Simulation summary

TiTaH$_7$As$_4$O$_{18}$ in P1, #1 by r2SCAN meta-GGA -> calculated smallest valence-to-conduction band separation at the same k-point 3.91 eV
Sr2Cu3O5 in Cmmm by r²SCAN, for the best-conducting or the mean polarisation -> ħω at interband Im ε = 1 (best-conducting or mean polarization) 1.87 eV, first plasmon energy E$_p$ (best-conducting or mean polarisation) 2.86 eV